DFT results

compound & space group & method & absorption of a small sphere in water (400 to 700 nm) [μm²/μm³] & absorption of a small sphere in water (700 to 1350 nm) [μm²/μm³] \\
\hline
Sc4BiP2 & Cmcm & DFT-r2SCAN & 12 & 7.8 \\